Calculated properties

| compound | symmetry | method | computed energy gap [eV] |
|---|---|---|---|
| rhombohedral Cs-Mg-Tl-Sn compound Cs₆MgTl₆Sn₆ | #148 | DFT-HSE06 | 0.9 |
| Na2InAlGe4 | Cc | r²SCAN+rVV10 | 0.6 |
| monoclinic oxygen monofluoride | #5 | rev-vdW-DF2 | 2.6 |
| BeGa2Se4 | I-4 | DD-r²SCANH with spin-orbit coupling | 3.1 |
| monoclinic Cs2 Ga1 O1 Rb1 S2 | #14 | DD-r²SCANH with spin-orbit coupling | 5.0 |
| tetragonal tin germanide Sn₂Ge | #138 | DFT-HSE06 | 0.8 |
| rhombohedral manganese iron silicide Mn₃Fe₃Si₂ | #160 | DFT-r2SCAN | 0.0 |
| rhombohedral scandium magnesium nitride Sc₄Mg₉N₃ | #166 | DFT-r2SCAN | 0.0 |